DFT results

Formula  Case  Method  Remark  Result
HF-induced splitting of Si(OSiH3)F2-OSiH3 (SiO2 model cluster) at its Si–O bond under aqueous conditions  associative attack at 1 molar etchant, with 3 more water molecules included explicitly  ωB97M-V/SMD//B3LYP-D4  this method missed its lab check  Gibbs free energy of the reactant complex relative to the separated reactants at 25 °C 24.1 kJ/mol; free energy of TS1 with respect to the isolated reactants at 25 °C (Si–F formation with 2 H transfers) 39.7 kJ/mol; relative Gibbs energy of intermediate 1 (adduct, 25 °C, separated reactants = 0) 19.8 kJ/mol; second-intermediate free energy referenced to the free reactants (adduct, 25 °C) 35.4 kJ/mol; G(TS3, Si-O breaking) − ΣG(isolated reactants) at 25 °C 42.0 kJ/mol; Gibbs free energy of the product complex relative to the separated reactants at 25 °C 28.1 kJ/mol
aqueous cleavage of the Si-N bond of SiF3-NHSiH3 (a cluster model of silicon nitride) by NH2OH (by its O)  associative attack at 1 molar etchant, with 3 more water molecules included explicitly  r2SCAN-D4/SMD//B3LYP-D4  this method missed its lab check  Gibbs free energy of the reactant complex relative to the separated reactants at 25 °C 22.8 kJ/mol; relative Gibbs energy of intermediate 1 (adduct, 25 °C, separated reactants = 0) 11.3 kJ/mol; free energy of the hydrogen-transfer transition state TS2 with respect to the isolated reactants at 25 °C 15.7 kJ/mol; second-intermediate free energy referenced to the free reactants (adduct, 25 °C) -23.1 kJ/mol; Gibbs energy of the third activated complex (Si-O bond forming) minus the summed Gibbs energies of the individual reactants at 25 °C 15.7 kJ/mol; Gibbs energy ΔG at 25 °C of the third intermediate (an adduct) referenced to infinitely separated reactants 3.0 kJ/mol
aqueous oxidation of the Si-Si bond of Si(SiH3)(NH2)(OH)-SiH3 (a cluster model of silicon with nitrogen) by H2O2  1 M etchant, +3 explicit H2O, multi-step oxidation  ωB97M-V/SMD//B3LYP-D4  this method missed its lab check  Gibbs free energy of the reactant complex relative to the separated reactants at 25 °C 35.0 kJ/mol; free energy of TS1 with respect to the isolated reactants at 25 °C (Si–O formation with 4 H transfers) 68.9 kJ/mol; ΔG of the adduct intermediate with respect to the separate reactants at 25 °C -8.0 kJ/mol; ΔG‡ of TS2 for Si–O formation with Si–Si cleavage, O–O cleavage and H transfer at 25 °C, measured from the separated reactants 52.3 kJ/mol; Gibbs free energy of the product complex relative to the separated reactants at 25 °C -541.1 kJ/mol
the aqueous cleavage of the Si-H bond of Si(SiH3)3-H (a cluster model of silicon) by OH⁻  3 further explicit waters, etchant at 1 mol/L, associative path  PBE0-D3(BJ)/SMD//B3LYP-D4  this method missed its lab check  Gibbs free energy of the reactant complex relative to the separated reactants at 25 °C 35.2 kJ/mol; ΔG‡(TS1) vs. separated reactants (Si–O formation, 25 °C) 57.1 kJ/mol; ΔG of the adduct intermediate with respect to the separate reactants at 25 °C 41.3 kJ/mol; Gibbs energy change from the separated reactants to transition state 2 (Si–H bond scission accompanied by hydrogen transfer) at 25 °C 70.6 kJ/mol; Gibbs free energy of the product complex relative to the separated reactants at 25 °C -43.1 kJ/mol
the aqueous cleavage of the Si-O bond of SiH(OSiH3)2-OSiH3 (a cluster model of hydrogen silsesquioxane) by OH⁻  3 further explicit waters, etchant at 1 mol/L, associative path  r2SCAN-D4/SMD//B3LYP-D4  this method missed its lab check  Gibbs free energy of the reactant complex relative to the separated reactants at 25 °C 36.7 kJ/mol; G(TS1) − G(separated reactants) for Si–O bond formation with H transfer at 25 °C 32.3 kJ/mol; ΔG of the adduct intermediate with respect to the separate reactants at 25 °C 1.8 kJ/mol; free energy of the second transition state (Si–O bond breaking) relative to the isolated reactants at 25 °C 22.1 kJ/mol; Gibbs free energy of the product complex relative to the separated reactants at 25 °C -14.0 kJ/mol
breaking of the Si-Ge bond in a cluster model of SiGe, SiH(GeH3)2-GeH3, on reaction with OH⁻ in the aqueous phase  associative attack at 1 molar etchant, with 3 more water molecules included explicitly  ωB97M-V/C-PCM//B3LYP-D4  this method missed its lab check  Gibbs free energy of the reactant complex relative to the separated reactants at 25 °C 43.5 kJ/mol; ΔG‡(TS1) vs. separated reactants (Si–O formation, 25 °C) 42.8 kJ/mol; relative Gibbs energy of intermediate 1 (adduct, 25 °C, separated reactants = 0) 17.0 kJ/mol; Gibbs free energy of the second intermediate (bond cleaved, new group on the central atom) relative to the separated reactants at 25 °C 16.4 kJ/mol; Gibbs free energy of TS3 (H transfer) relative to the separated reactants at 25 °C 20.1 kJ/mol; Gibbs free energy of the product complex relative to the separated reactants at 25 °C -44.9 kJ/mol
the aqueous cleavage of the Si-N bond of Si(NH2)3-NHSi(OH)3 (a cluster model of silicon nitride) by acid hydrolysis with H3O⁺  3 further explicit waters, etchant at 1 mol/L, associative path  r2SCAN-D4/SMD//B3LYP-D4  this method missed its lab check  Gibbs free energy of the reactant complex relative to the separated reactants at 25 °C -23.9 kJ/mol; ΔG‡(TS1) vs. separated reactants (Si–O formation, 25 °C) -6.5 kJ/mol; relative Gibbs energy of intermediate 1 (adduct, 25 °C, separated reactants = 0) -22.0 kJ/mol; second-intermediate free energy referenced to the free reactants (adduct, 25 °C) -16.1 kJ/mol; free energy of the third transition state (2 hydrogen transfers) relative to the isolated reactants at 25 °C -19.8 kJ/mol; Gibbs energy ΔG at 25 °C of the third intermediate (an adduct) referenced to infinitely separated reactants -86.4 kJ/mol
H3PO4-promoted aqueous hydrolysis of the Si-Si bond of SiH2(SiH3)-SiH3 (Si cluster model)  microsolvated by 3 additional H2O, c(etchant) = 1 mol/L, direct path without an adduct  ωB97M-V/C-PCM//B3LYP-D4  this method missed its lab check  Gibbs free energy of the reactant complex relative to the separated reactants at 25 °C 34.3 kJ/mol; free energy of activation (ΔG‡) measured from the separate reactants for Si-Si bond rupture accompanied by Si-O bond formation and 3 hydrogen transfers at 25 °C 151.4 kJ/mol; Gibbs free energy of the product complex relative to the separated reactants at 25 °C -25.9 kJ/mol